TaSi5C6 (P3m1), P substituting for C (site 1 of 6), 4.17% P | GGA-PBE (remark: doubtful: the average over energy may be far from the value at the Fermi level itself, and can even change the other way) | DOS within ~0.4 eV of E$_{F}$: 0.171 states/eV per atom
HfZrO4 (P21) | GGA-PBEsol | calculated bandgap: 4.0 eV
WSTe (R3m) | PBE+D3(BJ) | electron effective mass: 0.52 m0
tetragonal SrTiO3 (I4/mcm), (100) surface, 11.1 Å film | GGA-PBE | E$_{vac}$ − E$_{CBM}$: 3.6 eV; vs measured: SrTiO3 (Pm-3m): electron affinity = 3.9 eV
L12 TaCo3 (Pm-3m), (111) surface, 10.4 Å film | MS2 (remark: doubtful: it includes the strain energy of another functional's geometry) | surface energy γ: 3.3 J/m2
W$_{2}$MoReS$_{8}$ (Pmm2, orthorhombic) | optB88-vdW | DOS within ~0.4 eV of E$_{F}$: 0.234 states/eV per atom
ordered Sc$_{0.5}$In$_{0.5}$N (P3m1, trigonal) | HSE | calculated width of the largest electronic gap close to E$_{F}$: 2.286 eV | calculated E$_{gap}$ (HOMO-LUMO): 2.286 eV
MoIr$_{3}$ (111) (Pm$\bar{3}$m, cubic), 8.9 Å slab | GGA-PBEsol | DOS within ~0.2 eV of E$_{F}$: 0.707 states/eV per atom
Sb$_{2}$SeTe$_{2}$ (R3m, rhombohedral), 2D sheet, N = 2 layers | vdW-DF-C09 (remark: doubtful) | ionisation energy: 5.6 eV
TiAlAs (Fdd2), (010) surface, 6.7 Å film | revPBE | calculated bandgap: 0.0 eV
A15 Ta$_{3}$Ge (Pm$\bar{3}$n, cubic), neutral C in an interstitial position, Ta-rich environment, 32 atoms per supercell | r²SCAN | defect formation energy: 1.2 eV
BeGeAsP (Pm, monoclinic), neutral Be-on-Ge antisite (site 2 of 2), 32-atom supercell, elemental reference states | GGA-PBE | defect formation energy: 0.4 eV